V_Ga near the interface of SiO₂ on the polar faces of GaN, 3.3 Å into GaN from interface 1, Ga-polarity (0001) face of GaN touching SiO₂, 4 bonds to N | TASK (remark: one site in one model; shallow levels aren't counted; the defect moves or rebonds away from this site) | charge state with minimum formation energy at the GaN VBM 3 e | charge state with the lowest formation energy for EF at the CBM of GaN -3 e
an N vacancy near the interface of Si3N4 on the polar faces of GaN, 2.2 Å into the amorphous Si3N4 from interface 2, the N face, (000-1), of GaN against Si3N4, at a site bonded to 3 Si | TASK (remark: one site in one model; shallow levels aren't counted; a nearby site is lower; a lower state of another sort isn't counted; its rebonding leaves an atom further out short of a bond) | charge state with minimum formation energy at the GaN VBM 3 e | charge state with the lowest formation energy for EF at the CBM of GaN 1 e
N vacancy with added H near the Al₂O₃/GaN(0001) interface, Al₂O₃/GaN interface 2, nitrogen-polar (0001̄) orientation of the GaN, 0.9 Å into the GaN | DFT-r2SCAN (remark: one site in one model; shallow levels aren't counted; the passivant doesn't stay bonded at the defect) | charge state with minimum formation energy at the GaN VBM 4 e | charge state with the lowest formation energy for EF at the CBM of GaN 0.00 e